Calculated properties

- bare TiN(100), H2 adsorbed on a full inhibitor layer of 1,3-dimethylimidazol-2-ylidene (bound by IMe → C5H7N2* + ½ H2; 3.4 per nm²), 1.78 nm² cell: transition-state theory on optB88-vdW//r2SCAN+rVV10 (remark: r2SCAN+rVV10 missed its lab check on layers' densities and losses) log10 of the first-order rate constant for molecular desorption in s⁻¹ at 150 °C 12.7, log10 of the first-order rate constant for molecular desorption in s⁻¹ at 250 °C 12.8, log10 of the first-order rate constant for molecular desorption in s⁻¹ at 350 °C 12.8, log10 of the first-order rate constant for molecular desorption in s⁻¹ at 450 °C 12.8
- bare copper(111), bis(ethylcyclopentadienyl)ruthenium adsorbed on a full inhibitor layer of p-toluidine (bound by toluidine → C7H8N* + ½ H2; 4.0 per nm²), 1.48 nm² cell: transition-state theory on optB88-vdW//r2SCAN+rVV10 (remark: not checked against measurements; with estimated vibrations) log10 of the first-order rate constant for molecular desorption in s⁻¹ at 150 °C 9.8, log10 of the first-order rate constant for molecular desorption in s⁻¹ at 250 °C 11.5, log10 of the first-order rate constant for molecular desorption in s⁻¹ at 350 °C 12.5
- OH-terminated amorphous SiO2 (4.1 OH nm⁻²), tetrakis(dimethylamido)hafnium adsorbed on a full inhibitor layer of octylphosphonic acid (bound by OctPO3H2 + OH* → PC8H18O3* + H2O; 4.1 per nm²), 1.45 nm² cell: transition-state theory on HSE06-D3(BJ)//r2SCAN+rVV10 (remark: not checked against measurements; one patch of a glass that a learned potential made; the slab has a lower form; with estimated vibrations) log10 of the first-order rate constant for molecular desorption in s⁻¹ at 150 °C 11.7
- bare tungsten(110), trichloro(cyclopentadienyl)hafnium adsorbed on a full inhibitor layer of butanethiol (bound by BuSH → C4H9S* + ½ H2; 6.1 per nm²), less one molecule per cell,, 1.48 nm² cell: transition-state theory on r2SCAN+rVV10 (remark: not checked against measurements; the reference layer relaxed to a lower form; with estimated vibrations) log10 of the first-order rate constant for molecular desorption in s⁻¹ at 150 °C 12.6
- amorphous HfO2 with 6.7 OH per nm², (cyclopentadienyl)tris(dimethylamido)hafnium adsorbed on a full inhibitor layer of 1-octanethiol (bound by OctSH + OH* → C8H17S* + H2O; 4.2 per nm²), 1.19 nm² cell: transition-state theory on rev-vdW-DF2//r2SCAN+rVV10 (remark: not checked against measurements; one patch of a glass that a learned potential made; with estimated vibrations) log10 of the first-order rate constant for molecular desorption in s⁻¹ at 150 °C 12.9